crystal, symmetry, case, functional, remark, result
ordered GaSe₀.₇₅S₀.₂₅, P6̄m2, "neutral gallium on the selenium site (Ga_Se) (site 3 of 3), relative to the pure elements, supercell of 48 atoms", rVV10, -, E_f 2.75 eV
In₅GaAs₆, P3m1, "neutral arsenic vacancy (V_As) (site 3 of 6), relative to the pure elements, supercell of 36 atoms", r²SCAN, -, E_f 2.78 eV
Ca5Ag, P4/mmm, "(110) surface, 10.7 Å film", GGA-PBEsol, -, calculated band gap 0.00 eV
ordered ZnSe₀.₁₂₅Te₀.₈₇₅, Pmm2, -, mBJ, -, 50th-percentile optical transition energy 5.252 eV
ZrTiTa2Sn2Te12, P1, -, MACE-MPA-0 (machine-learned potential), doubtful: it includes the strain energy of another functional's geometry, formation energy from the elements -0.42 eV/atom
ZrSe₃, P2₁/m, "ruthenium-on-zirconium substitution (Ru_Zr), 1/8 substitution", optB88-vdW, doubtful: it includes the strain energy of another functional's geometry, substitution energy E_sub 4.80 eV
IrAl3, P63/mmc, "Ta substituting for Ir, 5.56% Ta", r²SCAN, -, cell parameter a 4.280 Å; c 7.791 Å; average nearest-neighbor distance at the 11-coordinate dopant site 2.663 Å; relative variation of the volume per atom 1.042 %
SrNi₃Al₂, P6/mmm, -, r²SCAN, -, DOS near E_F (about ±0.4 eV) 0.417 states/eV per atom
(110) SrCa₂Au₃ surface, P4/mmm, 7.7 Å thick film, GGA-PBEsol, -, calculated band gap 0.00 eV
ScIn₂Ga₃N₆, P3m1, -, MACE-MPA-0 (machine-learned potential), -, G_VRH 52.97 GPa; Young's modulus E in the Hill approximation 138.0 GPa; c11 194.2 GPa; c12 75.04 GPa; c13 71.01 GPa; c33 229.4 GPa
(111) CaF2-type UN₂ surface, -, 12.1 Å thick film, GGA-PBEsol, -, ionisation energy 5.44 eV
Sc5Sb4S, Immm, -, MACE-MPA-0 (machine-learned potential), -, cell volume per atom 24.1 Å³ per atom
(001) Mg₂Y₆C surface, C2/m, 11.4 Å thick film, GGA-PBEsol, -, nearest-neighbor distance averaged over all atoms 2.615 Å; distance between the top and bottom atomic planes of the slab 8.544 Å; minimum interatomic distance 2.384 Å
(112̄0) In₅NP₄ surface, R3m, 4.0 Å thick film, HSE, -, calculated minimum direct band gap 2.498 eV
YPdNiIn, -, "(110) film, about 9 Å thick, with Sn for the outermost In", HSE, -, calculated band gap 0.00 eV
Pt3Ag5, R-3m, "Cu substituting for Ag (site 1 of 3), 1 in 20", LDA, -, DOS near E_F (about ±0.4 eV) 0.450 states/eV per atom